First-principles data

* α-cristobalite SiO2(101) with 4.9 single silanols per nm², N atom (in C6H20Hf2N3O3; bonded to 2 C and Hf; one of 3 alike) of the adsorbed product of the step Hf-O-H* + Hf(NMe2)4 → Hf-O-Hf(NMe2)3* + HNMe2 (earlier: HfCl4 binds at O-H and loses Cl as HCl, then H2O replaces the grafted group's Cl with OH, releasing HCl (three times)), coverage 0.61 per nm²: HSE06 ΔSCF on r2SCAN+rVV10 geometries (remark: not checked against measurements; the product may have lower forms) N 1s core-level shift with respect to N bound to 2 C and Hf in gas-phase Hf(NMe2)4 -0.06 eV